Simulation summary

Crystal; Symmetry; System; Method; Vacuum work function [eV]
F3 Ir2 O2; #15; (001)-oriented surface, d_slab = 5.4 Å; r2SCAN meta-GGA; 6.59